Computed values

PBE+D3 gives neutral antisite In on the Al sublattice (site 1 of 2) in In2GaAl2P5 (Cm, no. 8) (30-atom host supercell, chemical potentials taken from the elemental phases) (remark: doubtful: it includes the strain energy of another functional's geometry) a formation energy E_f of 0.70 eV.
DFT (PBE) predicts that a neutral vacancy on the Sn sublattice (site 1 of 2) in SnSi4 (Cm, no. 8) (Si-rich limit, 30-atom supercell) has a formation energy E_f of 3.43 eV.
DFT (PBEsol) gives a neutral Ge vacancy in HfZrGeTiO8 (I-4) (60-atom cell, from the pure elements) a formation energy E_f of 11.52 eV.
MACE-MPA-0 (machine-learned potential) predicts that a neutral C interstitial in AlVC2 (P63mc) (32-atom cell, from the pure elements) has a formation energy E_f of 0.87 eV.
DFT (PBEsol) gives neutral antisite S on the W sublattice in a sheet of WS2 (S-rich limit, 36-atom supercell) a formation energy E_f of 3.24 eV.
MACE-MPA-0 (machine-learned potential) gives a neutral O interstitial in Hf2Zr2C3N (R-3m) (32-atom cell, from the pure elements) a formation energy E_f of 0.23 eV.
DFT-LDA predicts that a neutral vacancy on the C sublattice (site 2 of 2) in SnC (P63mc, no. 186) ((0001) biaxial strain ε = +0.8%, 32-atom cell, C-rich limit) (remark: doubtful: it includes the strain energy of another functional's geometry) has a formation energy E_f of 0.22 eV.
DFT (PBEsol) gives a neutral Pt vacancy (site 3 of 3) in Pt3NiSi4 (Pm) (32-atom cell, from the pure elements) a formation energy E_f of 1.78 eV.
DFT (PBE) predicts that a neutral vacancy on the Cd sublattice in CdZnSe2 (Pmc21, no. 26) (32-atom host supercell, chemical potentials taken from the elemental phases) (remark: doubtful) has a formation energy E_f of 3.17 eV.
PET-OMat-S (machine-learned potential) predicts that neutral antisite Hf on the Sn sublattice in Hf2SnSiO8 (I-4m2, no. 119) (48-atom host supercell, chemical potentials taken from the elemental phases) has a formation energy E_f of -5.46 eV.
DFT (PBEsol) gives a neutral Ru vacancy in ThRu2 (I41/amd) (under +1% of biaxial strain in the (001) plane, 24-atom cell, Th-rich) a formation energy E_f of 1.28 eV.
DFT-LDA predicts that a neutral vacancy on the Y sublattice in YIn3N4 (Pm-3m, no. 221) (32-atom host supercell, chemical potentials taken from the elemental phases) (remark: doubtful: it includes the strain energy of another functional's geometry) has a formation energy E_f of 10.15 eV.
DFT (r2SCAN) gives a neutral vacancy on the Mg sublattice in rock-salt MgS (Mg-rich limit, 32-atom supercell) a formation energy E_f of 6.03 eV.
PET-OMat-S (machine-learned potential) gives neutral antisite W on the Ta sublattice in TaWC (P3m1, no. 156) (27-atom host supercell, chemical potentials taken from the elemental phases) a formation energy E_f of 1.00 eV.
DFT (PBE) predicts that a neutral O vacancy (next to 3 Al) in InGaAl2O6 (Cm) (30-atom cell, from the pure elements) (remark: doubtful: it includes the strain energy of another functional's geometry) has a formation energy E_f of 6.23 eV.
DFT-LDA gives a neutral Ge-on-Si antisite in MoGeSi (I4mm) (27-atom cell, from the pure elements) (remark: doubtful: it includes the strain energy of another functional's geometry) a formation energy E_f of 0.47 eV.